Calculated properties

harmonic transition-state theory on optB88-vdW//rev-vdW-DF2 run on BHN(C(CH₃)(NCH₃))(CH₃)* + H* formation from BH₂N(C(CH₃)(NCH₃))(CH₃)* on a (101̄1)-oriented Ru surface (remark: the same calculation in rev-vdW-DF2 missed its lab check on barriers) finished: log10 of the backward rate constant in site⁻¹ s⁻¹ at 300 °C and unit coverages = 8.8, log10 of the fraction of gas-phase collisions with the surface that lead to reaction at 300 °C = 0.0
r²SCAN+rVV10 run on threefold-coordinated Ga with a dangling bond, bonded to two Sb and one O, near the interface of Al₂O₃ on the Ga-terminated GaSb(001) surface, 0.2 Å into the GaSb from interface 1, the upper cation-terminated (001) face of GaSb against Al2O3, total charge 0, reaction: Ga• + H2O → Ga-OH + H (remark: one path at one site in one model; the released atom ends up bonded, not free; the products have a lower arrangement; not checked against measurements) finished: relative energy of the final state (zero: separated neutral dangling bond and H₂O gas molecule) = -0.56 eV
a mean-field microkinetic model on RPBE//rev-vdW-DF2 (worse than guessing on published processes) run on thermal ALD of Ni on Ni(111) from Ni(tmeda)Cl2, then SiH(CH3)3, doses: 10 Pa for 2 s then 100 Pa for 10 s, with 5 s purges, tmeda: tetramethylethylenediamine (remark: this model missed its lab check; the model has no sink for the precursor's carbon, so any that stays limits growth; some by-products' volatility is assumed; the precursor may be bound too weakly, as this method favours another spin; unlimited, CVD-like growth from an endless supply of gas, with solid C favoured) finished: net GPC (Ni, 400 °C) = 3.8 atoms/nm²
hybrid DFT (HSE06) run on Zn_Al near the a-Al₂O₃/a-InGa₃Zn₂O₈ interface, interface 1, depth 1.5 Å into a-Al₂O₃, 4 oxygen neighbors (remark: one site in one model) finished: net spin magnetic moment in charge state -1 = 0.00 μ_B, d(Zn–O), shortest bond of the Zn atom, q = -1 = 1.913 Å, IAO atomic charge of Zn for the defect in charge state -1 = 1.56 e
ωB97M-V//r²SCAN+rVV10 run on SiH₂I₂ adsorption complex on Si₀.₅Ge₀.₅(100)-(2x1) at an chlorine coverage of one atom per dimer atom, non-dissociative adsorption, θ = 0.82 nm⁻² (remark: not checked against measurements; one random arrangement of the alloy; at best metastable, as a reacted form is lower in r2SCAN+rVV10) finished: ΔE_ads (negative means binding) = -0.39 eV
DD-r²SCAN run on α-quartz SiO₂ (P3₂21, #154), F substituting for O next to S substituting for O (FO–SO), spin-polarized, total moment 1 μB at charge state 0 and 0 μB at charge state -1, not the lowest-energy structure but a metastable one at charge state 0 (remark: it has rearranged away from the named sites; one charge is never the lowest (negative U); other motions may carry the capture; the carrier moves to other atoms on the way, and a lower barrier may exist; one vibration describes it poorly; such barriers missed their lab check, and real ones can be far lower) finished: non-radiative hole-capture barrier by Marcus theory, starting from charge state -1 = 1.05 eV
DFT (r2SCAN) run on an extra La atom in amorphous ZrSiO4, charge +3, mean over cells (remark: a learned potential made the glass) finished: q_Bader(La) at the migration saddle = 2.25 e, M_tot (migration transition state) = 0.0 μ_B, distance between La and the closest neighboring atom in the activated state of migration = 2.21 Å, transition-state strain energy of the glass matrix for migration = 5.28 eV
r²SCAN+rVV10 run on clean θ-phase TaN(0001) surface with tantalum termination, etch step CH3Cl(g) → CH3 (on 3 Ta) + Cl (on 3 Ta) (CH3Cl breaking its C-Cl bond), lateral cell area of 0.89 nm² (remark: not checked against measurements; its electronic state is in doubt; the surface is metastable, as it has a lower form) finished: E_ads of the reactant prior to reaction (more negative = stronger binding) = -1.13 eV, reaction energy with the separated reactants as the zero of energy = -4.67 eV
HSE06 on r²SCAN geometries run on a-In-Ga-O (cation ratio In:Ga = 1:2), Ga atom (bonded to 5 O; 3.42 Å from the defect) at interstitial H (charge -1; as H on metal; nearest metals Ga at 1.7 Å, Ga at 1.9 Å, In at 3.3 Å, Ga at 3.4 Å and Ga at 3.4 Å) (remark: such values missed their lab check; a learned potential made the glass; usually not the lowest form at this charge) finished: NQCC C_Q for Ga-71 = -25.8 MHz
PBEsol on r²SCAN geometries run on IrO₂ (P4₂/mnm, #136), Re interstitial (Reᵢ) (remark: not checked against measurements; it pushes an atom of Ir off its site) finished: dissolution energy of Re, referenced to bulk Re = 4.48 eV
DFT (r2SCAN) run on a-Ga-Zn-O (cation ratio Ga:Zn = 5:1), O atom (bonded to 3 Ga; 3.36 Å from the defect) at an O vacancy holding two H (charge 0; as two H on metals; the missing O was bonded to 3 Ga; nearest metals Ga at 1.7 Å, Ga at 1.9 Å, Ga at 2.3 Å, Ga at 3.3 Å and Ga at 3.4 Å) (remark: such values missed their lab check; a learned potential made the glass) finished: ¹⁷O NMR quadrupolar coupling parameter C_Q = 5.65 MHz, EFG asymmetry parameter η = 0.15
DFT (r2SCAN) run on ScAl (Pm3̄m, #221), vacancy-assisted Ni migration, Sc-site substitutional–vacancy pair, vacancy also on the Sc site (remark: not checked against measurements; the whole cell distorts, so it may depend on the cell's size; may not be converged with the cell's size) finished: binding energy of the solute–vacancy pair (positive values mean binding) = 0.10 eV